First-principles data

- Rb3GaF6 (space group Fm-3m): DFT (r2SCAN) volume 18.3 Å³/atom
- MnFeB3 (space group Cmcm): DFT (r2SCAN) largest atom-resolved magnetic moment 2.81 Bohr magnetons, magnetization 1.51 T, absolute value of the spin polarization at EF 29 %, energy change from FM to the most stable non-FM ordering 26 meV per magnetic atom
- (10-10) 6H-Ba4Ta2O9 surface (space group P6_3/m): DFT (r2SCAN) specific surface energy 0.86 J m⁻²
- NaAlSe2 (space group I4/mcm): DFT (r2SCAN) net magnetic moment μ 0.00 μ_B/atom
- CaMgF4 (space group P2/c): DFT (r2SCAN) incompressibility 76 GPa
- CuZn2GaS4 (space group I-42m): DFT (r2SCAN) mass per unit volume 4.27 g cm⁻³, energy above the lowest-energy combination of other phases 3 meV per atom, cohesive energy Ec 3.53 eV/atom
- VSbO5 (space group C2/c): r2SCAN+U net magnetic moment μ 0.00 μ_B/atom
- magnetoplumbite-type SrGa3Cr9O19: r2SCAN+U enthalpy of formation -2.41 eV/atom
- Cr2Ir (space group Fd-3m): DFT (r2SCAN) incompressibility 310 GPa
- Fe7Al12 (space group P-1): DFT (r2SCAN) (remark: not an altermagnet) spin polarisation of the current along its most favourable direction 0.00 %, largest altermagnetic splitting between spin-up and spin-down bands 0.00 eV, mean altermagnetic spin-splitting energy ⟨ΔE⟩ 0.000 eV
- FeCo4 (space group I4/m), (100) surface: DFT (r2SCAN) vacuum work function 4.31 eV
- Mn2Rh (space group I4/mmm): DFT (r2SCAN) volume 14.1 Å³/atom
- Zn3MnS4 (space group P3m1): r2SCAN+rVV10 enthalpy of formation -0.99 eV/atom
- TcRh3 (space group P63/mmc): DFT (r2SCAN) mass per unit volume 12.26 g cm⁻³, energy above the lowest-energy combination of other phases 48 meV per atom, cohesive energy Ec 5.72 eV/atom, DOS at the Fermi level 1.19 per eV per atom
- inverse perovskite Sr3SbN: r2SCAN+rVV10 incompressibility 52 GPa
- Li4Fe7O12 (space group P2_1): r2SCAN+U, by a search for non-collinear orders total magnetic moment allowing for noncollinear order 0.00 μB per formula unit